Calculated properties

We ran HSE06 on a substitutional sulfur impurity at the oxygen site next to a substitutional tungsten impurity at the hafnium site in monoclinic HfO2 (charge +1, spin 1/2, on the O site with 4 Hf at a mean 2.20 Å, about C1 symmetry, nucleus: Hf with 6 O at 2.00 to 2.36 Å and 1 S at 2.48 Å, 3.77 Å from the atom with the most spin) and found that its net unpaired spin inside the atomic Voronoi polyhedron is 0.009 electrons, its Np↑ − Np↓ in the atom's PAW sphere is 0.001 electrons and its d-projected spin magnetization within the atom's PAW sphere is 0.007 electrons. When the aqueous conversion of [As(H2PO4)2(OH)4]⁻ (octahedral, singlet, ligand bound by 2 phosphoryl O, protonated at phosphoryl O ×4) to [AsO(HPO4)(H2PO4)(OH)]⁻ (tetrahedral, singlet, ligand bound by 2 phosphoryl O, protonated at phosphoryl O ×3) (balanced by liquid water; ligand, in any protonation state: phosphate) is calculated with r²SCAN-D4/SMD//B3LYP-D4 with no outer waters (remark: not checked against measurements), the standard Gibbs energy change at 25 °C is 11.1 kJ mol⁻¹. We ran PBEsol ΔSCF on r²SCAN+rVV10 geometries on an N atom (in a molecule with no bond to the surface; bonded to 2 C and Zr; one of 4 alike) of intact adsorbed Zr(NEtMe)4 on trimethylsilylated α-cristobalite SiO2(101) (2.4 OSiMe3/nm², 2.4 OH/nm²) (coverage 0.61 per nm²) (remark: not checked against measurements; one of several forms of this termination) and found that its N 1s core-electron binding energy shift ΔCEBE relative to N with 2 C and Zr as bonded neighbours in Zr(NEtMe)4 vapour is -0.82 eV. We ran harmonic transition-state theory on rev-vdW-DF2 on the reaction Si3H8* → SiH3SiH2* + SiH3* on Si-terminated Mo3Si(110) precovered with 8.9 Si per nm² (1.35 nm² cell) (remark: this method missed its lab check on clean surfaces' barriers) and found that its log10 k_fwd (s⁻¹) at 200 °C is 3.7, its log10 k_fwd (s⁻¹) at 300 °C is 5.1, its log10 k_fwd (s⁻¹) at 400 °C is 6.1, its log₁₀(k_−1/s⁻¹), reverse step, per site with θ = 1 for each reacting adsorbate, T = 300 °C is -4.6 and its log10 of the reactive sticking coefficient at 300 °C is -6.3. We ran PBEsol at r²SCAN's lattice on a substitutional nitrogen impurity at the oxygen site in beta-Ga2O3 [C2/m] (charge 0, at a 3-fold site of O, Cs symmetry, atom: the defect's N, with 3 Ga as neighbours) and found that its highest single-atom vibrational wavenumber with all other atoms frozen is 692 cm^-1. We ran G0W0@ωB97X-D3(BJ)//ωB97X-D3(BJ) on gaseous Hguan (name: N,N'-diisopropyl-N'',N''-dimethylguanidine) and found that its binding energy of the occupied level numbered 13 from the HOMO, degenerate sets counted once is 14.3 eV, its binding energy of the occupied level numbered 14 from the HOMO, degenerate sets counted once is 15.0 eV, its binding energy of the occupied level numbered 15 from the HOMO, degenerate sets counted once is 15.5 eV, its binding energy of the occupied level numbered 16 from the HOMO, degenerate sets counted once is 15.9 eV, its binding energy of the occupied level numbered 17 from the HOMO, degenerate sets counted once is 16.7 eV and its binding energy of the occupied level numbered 18 from the HOMO, degenerate sets counted once is 18.2 eV. When the recoil ejection of O from the surface of bare hexagonal La2O3(0001) (kick along the outward normal to the O atom, which has 3 O-La bonds to the surface and is outermost, 1.20 nm² cell at 0 K, one trajectory after a recoil of 10.56 eV) is calculated with r²SCAN molecular dynamics, the change in potential energy ΔU at t = 48.08 fs is 8.33 eV and the change in potential energy ΔU at t = 57.44 fs is 8.61 eV. When the gas-phase addition MoO2(acac)2 + BCl3 → MoO(BCl2O)(acac)2Cl (acac: acetylacetonate) is calculated with r²SCAN-D4//ωB97X-D3(BJ) (remark: not checked against measurements), the ΔH of reaction at 298 K is -38.0 kJ mol⁻¹. We ran LAK on r²SCAN geometries on a Ga atom (bonded to 4 O at 1.83 to 1.89 Å) in non-crystalline In–Ga–Zn oxide with [In]:[Ga]:[Zn] = 2:1:3 (defect-free, quenched sample 6) (remark: such values missed their lab check; a learned potential made the glass) and found that its ⁷¹Ga NMR quadrupolar coupling parameter C_Q is 15.8 MHz. When an O atom (bonded to 2 In and 1 Ga; 3.15 Å from the defect) at interstitial H (charge -1; as a hydroxyl; nearest metals In at 2.4 Å, In at 2.7 Å, In at 2.8 Å, Ga at 2.9 Å and In at 3.4 Å) in non-crystalline In–Ga–Zn oxide with [In]:[Ga]:[Zn] = 10:1:1 is calculated with r2SCAN (remark: not checked against measurements; a learned potential made the glass; the structure isn't a minimum in HSE06; it may ionize in a larger cell; metals trap two of the electrons, and in HSE06 such forms are almost never as stable as charge +1; includes a lasting rearrangement of the glass; without the cell's charged background, about 0.2 eV higher per unit of positive charge; with the core hole its sign may differ), the initial-state oxygen 1s core-electron binding energy minus its mean value in the film without defects is -0.36 eV and the change in the atom's initial-state O 1s binding energy on introducing the defect is -0.44 eV. We ran r²SCAN+rVV10 on CoCp2 adsorbed on bare NiSi(010), in the setting Pnma, whose b is the shortest axis (coverage 0.89 per nm², intact) (remark: partly dissociated, with a bond stretched by over 18%; the thin slab distorts; the surface is metastable, as it has a lower form; a bond of the surface opens) and found that its Bader charge on the adsorbate (net, positive for electron loss) is -0.62 e, its adsorption-induced work function change is -0.98 eV and its adsorbate spin magnetic moment from Hirshfeld partitioning (absolute value) is 0.00 μB. When C on Be's site in wurtzite BeO [P63mc] (charge -2, C relaxed off the site, like an interstitial beside a vacancy) is calculated with PBEsol (partly with r²SCAN force constants) + T-matrix (remark: not checked against measurements; the defect's scattering is probably a little low; a charged defect's resonance can depend on the cell's size), the minimum resonant phonon-scattering frequency, sharp or broad, from the phase shifts δ(ω) is 5.3 THz. When a C atom (bonded to H and 2 C) of intact adsorbed acetylacetone (enol) on clean anatase TiO2(101) surface (coverage 0.86 per nm²) is calculated with HSE06 ΔSCF on r²SCAN+rVV10 geometries, the C 1s core ionization energy (relative to the vacuum level of the surface with no adsorbate, calibrated using one experimental peak) is 290.52 eV. When CoH(PF3)4/Si3H8 thermal ALD of CoSi2 (CoH(PF3)4 dosed first) on Co/Si-terminated CoSi2(110) (doses: 10 Pa for 2 s then 100 Pa for 10 s, with 5 s purges) is calculated with a mean-field microkinetic model on RPBE//rev-vdW-DF2 (worse than guessing on published processes) (remark: this model missed its lab check; growth from the precursor alone may be false; some by-products' volatility is assumed; no growth of CoSi2; that may be false, as this functional puts deposition too far uphill; not yet steady), the net Co loading per cycle at T = 100 °C is 0.00 atoms/nm² and the net Si loading per cycle at T = 100 °C is 0.0089 atoms/nm². When the band of the symmetric N-H stretch of hydrogen-bonded NH2 bonded to Al (2 modes per cell) at the reacting site after the step N-H* + N-Hf(NH2)3* → (N)2Hf(NH2)2* + NH3 (earlier: HfCl4 binds at N-H and loses Cl as HCl, then NH3 replaces the grafted group's Cl with NH2, releasing HCl (three times)) on AlN(10-10) surface with each top-layer Al capped by one NH2 and each top-layer N by one H (0.9 nm² cell) is calculated with r²SCAN+rVV10 (remark: the product may have lower forms), the average length of the bonds undergoing the stretching vibration is 1.014 Å, the longitudinal interatomic force constant (Cartesian IFC) of the bond is 40.5 eV/Å² and the H-bond length d(H···N) is 2.18 Å. We ran PBE0-D3(BJ)//ωB97X-D3(BJ) on electron-impact ion-pair formation from gas-phase PH2(NiPr2) yielding PH2⁻ and rearranged NiPr2⁺ (remark: not checked against measurements) and found that its thermodynamic energy threshold E_thr at 0 K is 6.12 eV.